Mg₅Ni (P6̄2m), neutral vacancy on the Mg sublattice (next to 9 Mg and 3 Ni), 36-atom cell, Ni-rich growth conditions by HSE (remark: doubtful: it includes the strain energy of another functional's geometry) -> E_f 1.03 eV